Relaxed structures from a DFT study of Cd on Ga's site next to Mg on Ga's site in GaP (F-43m)

They can include metastable forms and reference structures, such as a clean host or a free molecule. Learned potentials proposed many of the starting structures, and made any amorphous part.

A periodic cell (CdGa126MgP128, charge -2), relaxed in HSE06:
256
Lattice="-10.9302 10.9302 10.9302 10.9302 -10.9302 10.9302 10.9302 10.9302 -10.9302" pbc="T T T"
Ga 10.932 10.92 -10.92
P 9.564 12.284 -9.552
Ga 10.934 8.195 -8.196
Ga 8.193 10.923 -8.193
P 12.302 6.832 -6.834
P 9.564 9.558 -6.831
Ga 5.461 5.461 -5.459
Ga 8.193 8.196 -5.467
Ga 10.934 10.923 -5.469
Ga 8.195 13.659 -5.468
P 6.835 4.096 -4.097
P 12.299 4.107 -4.109
P 4.115 6.828 -4.078
P 9.566 6.835 -4.104
P 6.826 9.559 -4.104
P 9.563 12.285 -4.109
P 6.829 15.026 -4.102
Ga 10.936 2.746 -2.745
Ga 16.405 2.742 -2.743
Ga 2.739 5.454 -2.726
Ga 8.2 5.471 -2.738
Ga 13.674 5.474 -2.743
Ga 5.471 8.192 -2.723
Ga 10.934 8.199 -2.735
Ga 8.195 10.919 -2.743
Ga 5.459 13.655 -2.74
P 6.836 1.363 -1.361
P 12.3 1.389 -1.389
P 17.766 1.369 -1.369
P 4.107 4.091 -1.358
P 9.566 4.111 -1.379
P 15.035 4.105 -1.373
P 6.839 6.831 -1.359
P 12.299 6.832 -1.368
P 4.095 9.561 -1.37
P 9.565 9.563 -1.368
P 6.826 12.279 -1.382
P 4.09 15.021 -1.375
P 1.39 6.827 -1.346
Ga 5.48 -0.014 0.015
Ga 10.957 0.014 -0.006
Ga 16.396 0.005 -0.006
Ga 2.739 2.724 0.007
Ga 8.208 2.744 -0.01
Ga 13.67 2.737 -0.008
Ga 19.134 2.72 0.012
Ga 0.006 5.459 -0.003
Ga 5.47 5.462 0.005
Ga 10.935 5.466 -0.004
Ga 2.744 8.192 0.009
Ga 8.203 8.197 0.004
Ga 13.647 8.202 0.015
Ga 5.459 10.923 -0.006
Ga 8.19 13.644 -0.019
Ga 2.725 13.655 -0.006
Ga -0.004 16.4 0.004
Ga 5.459 16.384 -0.006
Ga 2.724 19.122 -0.012
P 9.566 1.391 1.339
P 6.803 14.975 1.336
P 4.078 17.757 1.342
P 1.37 -1.371 1.371
P 6.843 -1.365 1.378
P 17.756 -1.367 1.368
P 4.104 1.363 1.371
P 15.052 1.389 1.363
P 1.369 4.095 1.371
P 6.832 4.098 1.367
P 12.301 4.103 1.361
P 4.107 6.831 1.376
P 9.566 6.829 1.369
P 1.361 9.559 1.362
P 6.831 9.564 1.367
P 12.285 9.566 1.377
P 4.084 12.279 1.361
P 1.361 15.025 1.363
P -1.369 17.765 1.371
Ga 16.379 -2.732 2.734
Ga 2.745 -0.008 2.741
Ga 8.213 0.039 2.746
Ga 13.668 0.014 2.705
Ga 0.002 2.728 2.736
Ga 5.458 2.741 2.742
Ga 10.936 2.726 2.727
Ga 16.408 2.746 2.727
Ga -2.726 5.47 2.728
Ga 2.728 5.469 2.736
Ga 8.2 5.458 2.735
Ga 13.666 5.466 2.728
Ga -0.002 8.195 2.728
Ga 5.47 8.197 2.739
Ga 10.925 8.197 2.738
Ga -2.729 10.923 2.728
Ga 2.722 10.92 2.73
Ga 8.196 10.935 2.731
Ga 5.447 13.645 2.724
Ga -0.004 13.658 2.73
Ga -2.737 16.401 2.741
Ga 2.735 16.39 2.726
P 17.755 -4.097 4.102
P 4.112 -1.369 4.1
P 15.015 -1.368 4.098
P 9.6 -1.212 4.063
P 1.369 1.364 4.099
P 6.807 1.386 4.102
P 12.324 1.391 4.096
P 17.758 1.365 4.098
P -1.367 4.099 4.099
P 4.088 4.109 4.101
P 9.564 4.093 4.099
P 15.042 4.111 4.096
P -4.094 6.835 4.097
P 1.361 6.835 4.101
P 6.834 6.829 4.101
P 12.294 6.829 4.096
P -1.367 9.558 4.099
P 4.097 9.563 4.1
P 9.563 9.567 4.099
P -4.089 12.285 4.099
P 1.354 12.284 4.098
P 6.83 12.298 4.098
P -1.367 15.029 4.099
P 4.075 15.002 4.095
Ga 10.917 0.039 5.449
Ga 5.458 16.383 5.432
Ga 10.975 -5.502 5.505
Ga 13.659 -2.759 5.476
Ga 2.747 -2.732 5.463
Cd 8.208 -2.717 5.454
Ga 5.453 0.019 5.493
Ga 16.382 -0.008 5.457
Ga 2.717 2.748 5.471
Ga 8.192 2.725 5.47
Ga 13.673 2.744 5.455
Ga -5.46 5.471 5.463
Ga -0.008 5.471 5.469
Ga 5.461 5.465 5.469
Ga 10.928 5.458 5.463
Ga -2.731 8.195 5.469
Ga 2.73 8.199 5.47
Ga 8.202 8.197 5.46
Ga 13.658 8.197 5.46
Ga -5.455 10.919 5.467
Ga -0.005 10.923 5.469
Ga 5.467 10.934 5.462
Ga -2.73 13.659 5.467
Ga 2.72 13.65 5.459
Ga 0.004 16.4 5.458
P 6.835 -6.824 6.827
P 4.111 -4.098 6.828
P 1.371 -1.367 6.83
P 12.284 -1.365 6.819
P 4.071 1.392 6.836
P 15.024 1.363 6.827
P 1.355 4.109 6.834
P 6.827 4.102 6.836
P 12.295 4.098 6.83
P -1.37 6.833 6.838
P 4.097 6.832 6.833
P 9.561 6.829 6.828
P 15.021 6.831 6.823
P -4.094 9.559 6.836
P 1.365 9.563 6.836
P 6.841 9.566 6.821
P -6.816 12.279 6.836
P -1.366 12.295 6.834
P 4.101 12.299 6.827
P 9.645 -4.182 6.897
P 6.749 -1.29 6.914
P 9.56 1.386 6.856
Ga 10.938 -8.215 8.216
Ga 8.23 -5.477 8.205
Ga 10.945 -2.759 8.199
Ga 5.448 -2.703 8.215
Ga 2.73 0.006 8.204
Ga 8.17 0.019 8.21
Ga 13.647 -0.014 8.182
Ga -0.006 2.722 8.187
Ga 5.456 2.738 8.206
Ga 10.92 2.741 8.205
Ga -2.739 5.461 8.202
Ga 2.722 5.474 8.208
Ga 8.193 5.465 8.201
Ga 13.657 5.462 8.192
Ga -5.475 8.192 8.191
Ga -0.002 8.199 8.214
Ga 5.479 8.201 8.183
Ga 10.924 8.197 8.192
Ga -8.192 10.923 8.203
Ga -2.724 10.922 8.21
Ga 2.738 10.935 8.196
Ga 8.201 10.934 8.196
Ga -5.458 13.654 8.204
P -1.37 4.075 9.543
P -4.12 6.828 9.548
P 4.126 9.566 9.536
P 9.568 -6.859 9.588
P 6.835 -4.098 9.552
P 4.07 -1.364 9.592
P 9.562 -1.369 9.55
P 1.361 1.369 9.567
P 6.826 1.392 9.591
P 12.292 1.363 9.559
P 4.092 4.106 9.571
P 9.561 4.109 9.575
P 1.363 6.832 9.576
P 6.829 6.832 9.565
P 12.287 6.831 9.555
P -6.828 9.561 9.567
P -1.366 9.562 9.578
P 9.562 9.563 9.565
P -9.559 12.279 9.578
Ga 5.475 -5.456 10.919
Ga 8.199 -2.732 10.915
Ga -0.004 0.003 10.933
Ga 5.458 0.006 10.932
Ga 10.921 -0.008 10.917
Ga 2.722 2.742 10.941
Ga 8.191 2.748 10.945
Ga -0.034 5.457 10.927
Ga 5.454 5.474 10.941
Ga -2.743 8.171 10.934
Ga 2.749 8.229 10.914
Ga 8.193 8.199 10.932
P -1.432 6.763 12.248
P 1.436 9.621 12.227
P 6.841 -6.823 12.293
P 4.1 -4.098 12.294
P 9.566 -4.098 12.29
P 6.832 -1.367 12.291
P -1.368 1.368 12.296
P 4.095 1.369 12.302
P 9.563 1.365 12.294
P 1.362 4.107 12.301
P 6.828 4.109 12.308
P 4.087 6.832 12.299
Ga -2.773 5.428 13.618
Ga -5.466 8.171 13.647
Ga 5.467 -2.731 13.658
Ga 2.729 0.003 13.667
Ga -0.007 2.747 13.669
Ga 5.475 2.722 13.669
Ga 2.736 5.457 13.697
Mg 0.009 8.199 13.654
P -4.165 6.748 14.947
P 4.1 -1.368 15.028
P 1.366 1.368 15.03
P -1.367 4.109 15.03
P 4.119 4.075 15.033
P 1.415 6.763 15.095
Ga 0.001 0.005 16.397
Ga -2.727 2.746 16.389
Ga 2.752 2.714 16.403
P 1.366 -1.367 17.761
P -1.366 1.368 17.763
P 1.396 4.045 17.79

A periodic cell (CdGa126MgP128, charge -2), relaxed in DD-r2SCAN (10.7% exact exchange):
256
Lattice="-10.8878 10.8878 10.8878 10.8878 -10.8878 10.8878 10.8878 10.8878 -10.8878" pbc="T T T"
Ga 10.89 10.879 -10.877
P 9.527 12.238 -9.515
Ga 10.892 8.165 -8.164
Ga 8.161 10.882 -8.161
P 12.255 6.807 -6.808
P 9.527 9.522 -6.805
Ga 10.892 5.45 -5.451
Ga 5.44 5.441 -5.438
Ga 8.161 8.165 -5.446
Ga 8.163 13.608 -5.447
P 6.808 4.081 -4.081
P 12.252 4.093 -4.093
P 4.099 6.803 -4.061
P 9.529 6.81 -4.088
P 6.8 9.523 -4.088
P 9.526 12.239 -4.094
P 6.802 14.969 -4.086
Ga 5.451 2.715 -2.716
Ga 10.893 2.737 -2.735
Ga 16.342 2.733 -2.732
Ga 2.728 5.435 -2.716
Ga 8.168 5.451 -2.727
Ga 13.621 5.455 -2.732
Ga 5.45 8.162 -2.712
Ga 10.892 8.169 -2.724
Ga 8.163 10.878 -2.733
Ga 5.438 13.603 -2.729
P 6.809 1.36 -1.356
P 12.252 1.385 -1.384
P 17.697 1.365 -1.363
P 4.091 4.077 -1.353
P 9.529 4.097 -1.374
P 14.977 4.091 -1.367
P 6.813 6.806 -1.353
P 12.251 6.807 -1.363
P 4.079 9.526 -1.364
P 9.528 9.527 -1.362
P 6.8 12.232 -1.376
P 4.074 14.964 -1.37
P 1.366 1.345 -1.346
P 1.385 6.802 -1.341
Ga 5.459 -0.012 0.016
Ga 10.915 0.016 -0.006
Ga 16.333 0.007 -0.006
Ga 2.728 2.715 0.007
Ga 8.176 2.735 -0.01
Ga 13.617 2.728 -0.008
Ga 19.06 2.711 0.012
Ga 0.006 5.44 -0.003
Ga 5.449 5.443 0.005
Ga 10.892 5.446 -0.004
Ga 2.733 8.161 0.009
Ga 8.171 8.166 0.005
Ga 13.594 8.171 0.015
Ga 5.438 10.882 -0.006
Ga 2.714 13.603 -0.006
Ga 8.158 13.592 -0.02
Ga -0.004 16.338 0.004
Ga 5.437 16.322 -0.006
Ga 2.713 19.049 -0.012
P 9.529 1.388 1.333
P 6.776 14.917 1.331
P 4.062 17.69 1.336
P 1.365 -1.365 1.366
P 6.816 -1.359 1.373
P 17.687 -1.36 1.362
P 4.087 1.359 1.366
P 14.994 1.385 1.357
P 1.364 4.081 1.366
P 6.805 4.084 1.362
P 12.253 4.088 1.356
P 4.092 6.806 1.371
P 9.529 6.804 1.363
P 1.356 9.523 1.356
P 6.805 9.528 1.361
P 12.237 9.53 1.372
P 4.068 12.233 1.356
P 1.356 14.969 1.358
P -1.363 17.698 1.366
Ga 16.316 -2.72 2.724
Ga 2.734 -0.007 2.731
Ga 8.18 0.042 2.734
Ga 13.616 0.016 2.695
Ga 0.002 2.719 2.725
Ga 5.436 2.732 2.732
Ga 10.893 2.717 2.716
Ga 16.344 2.737 2.716
Ga 8.168 5.439 2.724
Ga 13.613 5.446 2.717
Ga -2.715 5.45 2.718
Ga 2.718 5.45 2.725
Ga -0.002 8.165 2.718
Ga 5.449 8.167 2.728
Ga 10.882 8.167 2.727
Ga -2.718 10.882 2.718
Ga 2.711 10.879 2.72
Ga 8.164 10.894 2.721
Ga -0.004 13.607 2.72
Ga 5.425 13.593 2.714
Ga -2.727 16.339 2.73
Ga 2.724 16.328 2.716
P 9.561 -1.201 4.048
P 17.686 -4.08 4.086
P 4.096 -1.362 4.084
P 14.957 -1.361 4.082
P 1.363 1.361 4.084
P 6.78 1.383 4.086
P 12.276 1.388 4.081
P 17.689 1.361 4.083
P -1.361 4.084 4.083
P 4.071 4.095 4.085
P 9.527 4.079 4.083
P 14.984 4.097 4.08
P -4.078 6.81 4.081
P 1.356 6.81 4.085
P 6.807 6.804 4.086
P 12.246 6.804 4.081
P -1.362 9.522 4.083
P 4.081 9.527 4.084
P 9.526 9.531 4.083
P -4.073 12.239 4.084
P 1.349 12.238 4.082
P 6.803 12.252 4.082
P 4.058 14.945 4.079
P -1.361 14.972 4.083
P 12.299 -4.151 4.151
Ga 2.737 -2.72 5.442
Cd 8.177 -2.707 5.432
Ga 0.004 -0.005 5.44
Ga 10.875 0.042 5.429
Ga 16.319 -0.006 5.435
Ga 2.706 2.739 5.45
Ga 8.16 2.717 5.449
Ga 13.62 2.735 5.434
Ga 5.44 5.445 5.448
Ga 10.885 5.439 5.442
Ga -5.439 5.451 5.441
Ga -0.008 5.451 5.448
Ga -2.721 8.165 5.448
Ga 2.719 8.168 5.448
Ga 8.17 8.167 5.439
Ga 13.605 8.166 5.439
Ga -5.434 10.878 5.446
Ga -0.006 10.882 5.448
Ga 5.446 10.893 5.441
Ga -2.72 13.608 5.446
Ga 2.709 13.599 5.438
Ga 5.436 16.321 5.411
Ga 10.933 -5.481 5.485
Ga 13.606 -2.747 5.455
Ga 5.431 0.02 5.471
P 6.809 -6.795 6.801
P 4.095 -4.08 6.801
P 1.366 -1.36 6.804
P 12.236 -1.359 6.793
P 4.055 1.389 6.81
P 9.523 1.383 6.83
P 14.966 1.36 6.8
P 1.349 4.095 6.808
P 6.8 4.088 6.809
P 12.248 4.084 6.804
P -1.364 6.808 6.811
P 4.081 6.807 6.807
P 9.524 6.804 6.802
P 14.963 6.806 6.797
P -4.079 9.523 6.81
P 1.359 9.527 6.81
P 6.815 9.53 6.794
P -6.79 12.232 6.81
P -1.361 12.249 6.808
P 4.085 12.253 6.801
P 9.61 -4.166 6.872
P 6.722 -1.283 6.888
Ga 10.896 -8.183 8.185
Ga 8.198 -5.455 8.173
Ga 5.426 -2.691 8.183
Ga 10.903 -2.746 8.167
Ga 2.719 0.007 8.172
Ga 8.138 0.02 8.178
Ga 13.594 -0.012 8.151
Ga -0.006 2.713 8.155
Ga 5.435 2.729 8.174
Ga 10.878 2.732 8.174
Ga -2.728 5.441 8.17
Ga 8.161 5.445 8.169
Ga 13.604 5.443 8.161
Ga 2.711 5.454 8.176
Ga -5.454 8.162 8.159
Ga -0.002 8.168 8.182
Ga 5.458 8.171 8.151
Ga 10.881 8.167 8.161
Ga -8.16 10.882 8.172
Ga -2.714 10.882 8.178
Ga 2.727 10.895 8.165
Ga 8.169 10.893 8.164
P 6.808 -4.08 9.515
P 9.525 -1.362 9.513
P 1.355 1.365 9.53
P 12.244 1.359 9.522
P -1.365 4.06 9.506
P 4.076 4.091 9.534
P 9.524 4.095 9.538
P -4.105 6.803 9.51
P 1.358 6.807 9.538
P 6.802 6.807 9.528
P 12.239 6.806 9.518
P -6.802 9.526 9.53
P -1.361 9.527 9.54
P 4.111 9.53 9.499
P 9.525 9.527 9.528
P 9.531 -6.831 9.551
P 4.054 -1.357 9.555
P 6.8 1.389 9.554
Ga 5.454 -5.433 10.877
Ga 8.167 -2.72 10.873
Ga -0.004 0.005 10.891
Ga 5.437 0.007 10.89
Ga 10.879 -0.007 10.875
Ga 2.711 2.733 10.898
Ga 8.16 2.739 10.903
Ga -0.034 5.437 10.884
Ga 5.433 5.454 10.898
Ga -2.734 8.141 10.891
Ga 2.739 8.198 10.871
Ga 8.161 8.168 10.89
P 6.814 -6.795 12.246
P 4.084 -4.08 12.246
P 9.529 -4.081 12.243
P 6.806 -1.36 12.244
P -1.363 1.364 12.248
P 9.526 1.361 12.246
P -1.429 6.736 12.198
P 1.432 9.587 12.177
P 4.079 1.365 12.254
P 1.357 4.092 12.253
P 6.802 4.095 12.26
P 4.071 6.807 12.252
Ga 5.446 -2.719 13.605
Ga 2.719 0.005 13.614
Ga -0.007 2.737 13.616
Ga 5.454 2.713 13.616
Ga -2.763 5.407 13.564
Ga 2.726 5.437 13.643
Ga -5.446 8.141 13.594
Mg 0.008 8.168 13.601
P -4.15 6.721 14.888
P 4.084 -1.361 14.97
P 1.361 1.364 14.972
P -1.362 4.095 14.972
P 4.104 4.06 14.974
Ga 0.001 0.007 16.333
Ga -2.716 2.736 16.326
Ga 2.741 2.704 16.34
P 1.36 -1.36 17.692
P -1.36 1.364 17.694
P 1.391 4.03 17.721

A periodic cell (CdGa126MgP128), relaxed in r2SCAN:
256
Lattice="-10.9039 10.9039 10.9039 10.9039 -10.9039 10.9039 10.9039 10.9039 -10.9039" pbc="T T T"
P 6.815 6.814 -6.816
P 9.534 9.543 -6.822
Ga 5.454 5.457 -5.454
Ga 8.178 8.18 -5.457
Ga 13.625 8.179 -5.451
Ga 10.897 10.904 -5.461
Ga 10.898 5.435 -5.436
P 6.818 4.092 -4.09
P 12.27 4.08 -4.078
P 4.105 6.836 -4.095
P 9.539 6.815 -4.089
P 6.819 9.547 -4.092
P 12.262 9.543 -4.092
P 4.081 12.264 -4.08
P 9.537 12.268 -4.094
P 4.086 17.718 -4.087
Ga 5.45 2.733 -2.732
Ga 10.903 2.721 -2.718
Ga 16.35 2.747 -2.689
Ga 2.746 5.482 -2.734
Ga 8.178 5.453 -2.725
Ga 13.615 5.466 -2.721
Ga 5.463 8.189 -2.727
Ga 10.897 8.183 -2.727
Ga 2.723 10.902 -2.722
Ga 8.18 10.906 -2.729
Ga 5.459 13.62 -2.728
Ga 2.744 16.329 -2.733
P 6.808 1.364 -1.365
P 12.272 1.363 -1.36
P 4.113 4.123 -1.371
P 9.54 4.089 -1.362
P 14.972 4.117 -1.356
P 1.364 6.821 -1.364
P 6.826 6.828 -1.364
P 12.255 6.826 -1.361
P 4.092 9.543 -1.362
P 9.54 9.547 -1.362
P 1.362 12.264 -1.36
P 6.82 12.263 -1.361
P 4.102 14.975 -1.36
P 1.392 17.672 -1.363
P 17.666 1.432 -1.282
Ga 10.907 0.002 -0.002
Ga 16.347 0.028 0.019
Ga 8.175 2.722 -0.006
Ga 13.63 2.732 0.006
Ga 2.736 2.76 -0.033
Ga 5.467 5.47 -0.003
Ga 10.901 5.453 0.002
Ga 2.727 8.182 -0.001
Ga 8.184 8.184 0.003
Ga -0.002 10.905 0
Ga 5.456 10.902 0.002
Ga 2.731 13.622 0.002
Ga 0.001 16.344 0.003
Ga 5.466 16.339 -0.005
Ga 2.744 19.054 -0.006
P 4.073 1.366 1.348
P 6.811 -1.361 1.359
P 12.27 -1.358 1.358
P 9.538 1.36 1.358
P 14.973 1.368 1.387
P 20.353 1.448 1.435
P 1.355 4.088 1.357
P 6.81 4.083 1.353
P 12.263 4.092 1.365
P -1.365 6.821 1.366
P 4.088 6.817 1.362
P 9.54 6.816 1.365
P 1.362 9.541 1.363
P 6.818 9.542 1.368
P -1.361 12.264 1.363
P 4.095 12.263 1.369
P 1.368 14.979 1.369
P -1.365 17.672 1.394
P 4.111 17.69 1.367
P 1.423 20.331 1.425
Ga 10.905 -2.715 2.715
Ga 16.361 -2.72 2.72
Ga 2.716 0.005 2.717
Ga 8.176 -0.001 2.722
Ga 13.621 0.003 2.736
Ga 19.055 0.027 2.738
Ga 5.443 2.724 2.716
Ga 10.905 2.717 2.719
Ga 16.347 2.739 2.733
Ga -0.035 2.76 2.737
Ga 8.179 5.439 2.714
Ga -2.736 5.482 2.748
Ga 2.718 5.454 2.72
Ga 13.625 5.457 2.729
Ga -0.003 8.182 2.728
Ga 5.453 8.179 2.728
Ga 10.899 8.181 2.733
Ga -2.723 10.902 2.724
Ga 2.725 10.905 2.726
Ga 8.182 10.904 2.737
Ga 0.001 13.622 2.732
Ga 5.462 13.623 2.735
Ga -2.735 16.329 2.745
Ga 2.728 16.348 2.729
Ga -0.008 19.054 2.746
P 6.816 -4.089 4.09
P 12.272 -4.069 4.074
P 4.089 -1.367 4.09
P 9.539 -1.361 4.086
P 14.995 -1.36 4.086
P 1.346 1.366 4.075
P 6.808 1.361 4.082
P 12.258 1.36 4.095
P 17.691 1.369 4.112
P -1.372 4.122 4.114
P 4.08 4.084 4.081
P 9.537 4.072 4.076
P 14.984 4.096 4.097
P -4.097 6.836 4.106
P 1.36 6.817 4.09
P 6.812 6.791 4.07
P 12.264 6.815 4.091
P -1.363 9.543 4.093
P 4.086 9.539 4.087
P 9.545 9.542 4.1
P -4.081 12.264 4.082
P 1.368 12.263 4.097
P 6.827 12.267 4.106
P -1.362 14.975 4.103
P 4.096 14.985 4.098
P 1.366 17.69 4.112
Ga 10.91 -5.424 5.431
Ga 13.635 -2.717 5.446
Ga 2.715 2.724 5.444
Ga 8.175 2.722 5.447
Ga 5.448 5.449 5.449
Ga 10.908 5.428 5.435
Ga 8.17 8.161 5.44
Ga 5.458 -5.453 5.46
Ga 8.178 -2.722 5.45
Ga 5.45 0.005 5.452
Ga 10.9 -0.001 5.454
Ga 16.343 0.003 5.462
Ga -2.733 2.733 5.451
Ga 13.629 2.72 5.452
Ga -5.455 5.457 5.455
Ga -0.005 5.47 5.468
Ga -2.729 8.189 5.464
Ga 2.726 8.179 5.455
Ga 13.622 8.183 5.459
Ga 0.001 10.902 5.457
Ga 5.462 10.894 5.463
Ga -2.729 13.62 5.46
Ga 2.733 13.623 5.463
P 6.821 -6.82 6.823
P 12.299 -6.753 6.784
P 4.088 -4.089 6.817
P 9.541 -4.085 6.813
P 6.812 -1.364 6.814
P 12.267 -1.361 6.814
P 4.08 1.361 6.81
P 9.536 1.361 6.815
P -4.092 4.092 6.819
P 1.352 4.083 6.812
P 6.808 4.078 6.809
P 12.268 4.076 6.811
P -1.366 6.828 6.828
P 4.068 6.791 6.814
P 9.538 6.771 6.783
P -4.094 9.547 6.821
P 1.366 9.542 6.82
P 6.778 9.461 6.779
P 12.261 9.537 6.82
P -1.362 12.263 6.821
P 4.104 12.267 6.828
Ga 10.944 -8.115 8.127
Ga 8.181 -5.45 8.183
Ga 5.449 -2.722 8.18
Ga 10.905 -2.722 8.176
Ga 2.721 -0.001 8.177
Ga 8.176 0.002 8.178
Ga -0.007 2.722 8.177
Ga 5.446 2.722 8.177
Ga 10.904 2.722 8.177
Ga 2.712 5.439 8.181
Ga 8.174 5.444 8.176
Ga -2.727 5.453 8.18
Ga 10.919 8.113 8.16
Ga -5.458 8.18 8.18
Ga 0.002 8.184 8.185
Ga 5.439 8.161 8.171
Ga -2.731 10.905 8.181
Ga 2.736 10.904 8.183
Mg 8.206 10.943 8.208
P 9.541 -6.818 9.543
P 6.812 -4.085 9.542
P 4.084 -1.361 9.541
P 9.539 -1.364 9.54
P 1.356 1.36 9.54
P 6.813 1.361 9.538
P -1.364 4.089 9.541
P 4.074 4.072 9.539
P 9.539 4.08 9.541
P -4.09 6.815 9.541
P 1.363 6.816 9.542
P 6.782 6.771 9.539
P 9.538 9.316 9.539
P -6.824 9.543 9.535
P -1.364 9.547 9.542
P 4.098 9.542 9.546
Cd 10.885 -10.866 10.887
Ga 8.126 -8.115 10.945
Ga 5.429 -5.424 10.912
Ga 10.897 -5.446 10.898
Ga 2.713 -2.715 10.906
Ga 8.174 -2.723 10.906
Ga -0.003 0.002 10.908
Ga 5.453 -0.001 10.901
Ga -2.72 2.721 10.905
Ga 2.718 2.717 10.906
Ga 8.176 2.722 10.905
Ga 5.433 5.428 10.909
Ga 0 5.453 10.902
Ga 8.159 8.113 10.921
Ga -2.728 8.183 10.898
Ga 2.732 8.181 10.9
Ga -5.462 10.904 10.899
P 6.783 -6.753 12.3
P 4.072 -4.069 12.274
P 1.357 -1.358 12.271
P 6.813 -1.361 12.268
P -1.361 1.363 12.274
P 4.093 1.36 12.26
P -4.079 4.08 12.272
P 1.364 4.092 12.264
P 6.81 4.076 12.27
P -1.362 6.826 12.257
P 4.09 6.815 12.265
P 6.819 9.537 12.262
Ga 5.445 -2.717 13.636
Ga 2.735 0.003 13.622
Ga 0.005 2.732 13.632
Ga 5.45 2.72 13.631
Ga -2.722 5.466 13.616
Ga 2.728 5.457 13.626
Ga -5.453 8.179 13.626
P 4.085 -1.36 14.996
P 1.386 1.368 14.975
P -1.358 4.117 14.974
P 4.095 4.096 14.986
Ga 0.018 0.028 16.349
Ga 5.461 0.003 16.344
Ga 2.731 2.739 16.349
Ga -2.691 2.747 16.351
P -1.283 1.432 17.668
P 4.11 1.369 17.692
Ga 2.736 0.026 19.057
P 1.434 1.448 20.354
